First-principles data

BiMn2O6Sr (space group I4mm, no. 107) by PBEsol+U => near-Fermi-level density of states (DOS, window half-width ≈ 0.2 eV) 0.103 states/eV per atom, degree of spin polarisation around E_F 100 %, largest local spin magnetic moment μ_spin 3.544 μ_B
ordered Ga0.5Al0.5P (space group P3m1, no. 156), P3m1 order with 12% unlike pairs by PBE => density 3.158 g/cm^3, mean nearest-neighbor separation 2.381 angstrom, lattice parameter a 3.883 angstrom, cell length c 25.55 angstrom
ordered Sc0.5Al0.5N (space group C2/m, no. 12), +1.6% biaxial strain in the (010) plane by PBE => electron effective mass 0.36 m₀
Ga2SbCl (space group R-3m) by PBEsol => near-Fermi-level density of states (DOS, window half-width ≈ 0.2 eV) 0.464 states/eV per atom, mean Fermi velocity ⟨v_F⟩ 5.564 10⁵ m/s
Ti2Ru4AgAl3 (space group P4mm) by PET-OMat-S (machine-learned potential) => lowest ω_opt(Γ) (< 0 if imaginary) 64.09 cm-1
Na3O4Sb (space group P-43n, no. 218) by HSE06@PBE => calculated E_gap 4.11 eV
CrHfN2 (space group P-6m2, no. 187) by r2SCAN+rVV10 => near-Fermi-level density of states (DOS, window half-width ≈ 0.2 eV) 0.314 states/eV per atom, mean Fermi velocity ⟨v_F⟩ 2.817 10⁵ m/s, degree of spin polarisation around E_F 57.97 %, largest local spin magnetic moment μ_spin 2.685 μ_B
S4SnZr (space group P2/m, no. 10), +2% uniaxial strain along [001] by HSE06 => calculated E_gap 0.34 eV
La3Ti2N3O4 (space group Immm) by r2SCAN (remark: doubtful: it includes the strain energy of another functional's geometry) => ΔE_f -2.82 eV/atom
K3TaO8 (space group I-42m), +0.75% biaxial strain in the (001) plane by r2SCAN+D3(BJ)-ATM => mean atomic volume 14.9 Å³/atom
SnGe2O6 (space group C222) by TPSS => calculated minimum direct band gap 2.853 eV
PbSnSSe (space group Pmm2), +1.2% shear strain between [100] and [010] by PET-OMat-S (machine-learned potential) => E_strain 0.164 meV/atom, shear stress component 0.156 GPa